First-principles data

Formula  Symmetry  Case  Method  Remark  Result
Ru  Fm-3m  slip by 1/2[1-10] on (110)  PBEsol on r²SCAN geometries  not checked against measurements  unstable stacking fault energy (relaxed only along the normal) 1538 mJ/m²
TiN  Fm-3m, No. 225  self-supporting film (orientation (100), thickness 0.64 nm), 3 atomic layers thick, top surface covered by an ordered nitrogen overlayer at 5.6 atoms nm⁻², T = 300 K, current ∥ [011]  r²SCAN  not checked against measurements; the adsorbed layer is unstable against desorbing as molecules  ballistic conductance per width (Fermi level shifted by -0.2 eV) 5.93 G₀/nm; ballistic conductance per width (Fermi level shifted by -0.1 eV) 7.08 G₀/nm; ballistic conductance per width (Fermi level shifted by +0.1 eV) 7.44 G₀/nm; ballistic conductance per width (Fermi level shifted by +0.2 eV) 8.44 G₀/nm
MoSi2  I4/mmm, No. 139  Na_{i} diffusion  optB86b-vdW on r²SCAN geometries  not checked against measurements; may not be converged with the cell's size  solution energy at the highest saddle (against bulk Na) 9.13 eV
2H-WS2  -  C_{i} defect  r²SCAN+rVV10  this charge state isn't settled  distance from the C atom to its nearest neighbour, S (charge 0) 1.65 Å
gas-phase ligand exchange between AlCl3 and Al(C2H5)3 to form Al(C2H5)Cl2 and Al(C2H5)2Cl  -  -  CCSD(T)//ωB97X-D3(BJ)  not checked against measurements  reaction enthalpy at 298 K -35.7 kJ/mol
amorphous Ga-Zn-O with Ga:Zn = 1:2  -  Ga atom (bonded to 4 O; 3.51 Å from the defect) at interstitial H (charge -1; as H on metal; nearest metals Zn at 1.7 Å, Zn at 1.7 Å, Zn at 2.6 Å, Ga at 2.6 Å and Zn at 3.4 Å)  r²SCAN  not checked against measurements; a learned potential made the glass; usually not the lowest form at this charge; without the cell's charged background, about 0.2 eV higher per unit of positive charge; with the core hole its sign may differ  initial-state Ga 1s binding-energy shift (relative to its element's mean in the defect-free film) -0.01 eV; initial-state Ga 1s binding-energy shift (relative to the same atom without the defect) -0.07 eV
gaseous SiHBr2I⁺  -  doublet, cation of: dibromoiodosilane  ωB97X-D3(BJ)  -  Hirshfeld charge on the Si atom 0.35 e; Hirshfeld charge on the H atom 0.00 e; least positive Hirshfeld charge on one Br atom 0.09 e; most positive Hirshfeld charge on one Br atom 0.15 e; Hirshfeld charge on the I atom 0.41 e; Hirshfeld spin population on the Si atom 0.01
non-crystalline TiO2 with 4.1 surface OH groups per square nanometer  -  HfCl4 adsorbed on a full inhibitor layer of acetylacetone (enol) (bound by Hacac + OH* → C5H7O2* + H2O; 2.0 per nm²), simulation cell cross-section 1.46 nm²  rev-vdW-DF2//r²SCAN+rVV10  not checked against measurements; one patch of a glass that a learned potential made  molecular adsorption energy (negative if bound) -1.61 eV
alpha-Al2O3  R-3c, No. 167  (C_{Al}–V_{Al}) defect complex, charge 0, spin 1, about C1 symmetry, nucleus: O with 3 Al at 1.87 to 1.99 Å, with the most spin  r²SCAN on HSE06 geometries  the ground state is unsure; in a test radical the isotropic part was over 25% off the all-electron value  isotropic ¹⁷O hyperfine coupling a -44.7 MHz; axial ¹⁷O hyperfine coupling b (A∥ = a + 2b) -53.8 MHz
Ruddlesden-Popper form of Sr4Ti3O10  -  stress-free, space group Cmce, the ideal Ruddlesden-Popper cell's axes a ≤ b, single domain at 0 K and fixed strain  PBEsol  the same calculation in r2SCAN+rVV10 missed its lab check; the soft mode is very sensitive to the pseudopotentials  permittivity between fields of ±1 MV/cm (along b) 172; polarization induced by 1 MV/cm (along b) 15.17 μC/cm²; energy density stored at 1 MV/cm (along b) 5.17 J/cm³
hexagonal CdSe  -  H_{i} defect  r²SCAN+rVV10  -  Bader charge of the H atom (defect charge +1) -0.08 e; Bader charge of the H atom (defect charge -1) -0.46 e
clean Si(001)-2×1 with rebonded SB steps  -  reaction Ge2H6(g) → Ge2H5* + H* (dissociative adsorption) at two neighbouring rebonded atoms at a step's foot (bare Si and bare Si), 4.73 nm² cell  r²SCAN+rVV10  other bonds change too; the steps were kept buckled, though a level form with spins is lower in some methods  zero-point correction to the activation barrier (from the adsorbed state) -0.09 eV; zero-point correction to the adsorption energy before reaction 0.01 eV
CoSi2  Fm-3m, No. 225  self-supporting film (orientation (111), thickness 3.07 nm), 30 atomic layers thick, terminated on each side by Si 0.77 Å above the next Co plane before relaxation, ordered top-side H adsorption at 8.2×10¹⁴ atoms/cm²  r²SCAN  this method missed its lab check on elements' work functions  work function (mean of the top and bottom faces) 4.72 eV
loss of one H atom from adsorbed NH3 to the Mo(110) surface, leaving NH2* and H*, at a (CH3)3CN precoverage of 1.7 per nm²  -  cell cross-section 1.75 nm^2  harmonic transition-state theory on optB88-vdW//rev-vdW-DF2  the same calculation in rev-vdW-DF2 missed its lab check on clean surfaces' barriers; any barrier to entering the layer is left out  log10 of the reaction probability per collision from the gas (300 °C, if the layer doesn't block it) -0.2
β-Ga2O3  C2/m, No. 12  Zn_{Ga} defect, charge 0, spin 1/2, on the Ga site with 4 O at a mean 1.84 Å, about Cs symmetry, nucleus: Ga with 6 O at 1.94 to 2.09 Å, 3.71 Å from the atom with the most spin  DD-PBE0 on HSE06 geometries  -  quadrupole coupling eQVzz/h of ⁶⁹Ga 13.7 MHz; net spin on the atom (in its Voronoi cell) 0.000 electrons
gaseous TaCl4(OCH2CF3)  -  name: tetrachloro(2,2,2-trifluoroethoxo)tantalum  ωB97M-V//ωB97X-D3(BJ)  -  change in the cation's energy on relaxing from the neutral's geometry (the cation is rearranged) -1.15 eV; change in the anion's energy on relaxing from the neutral's geometry -0.83 eV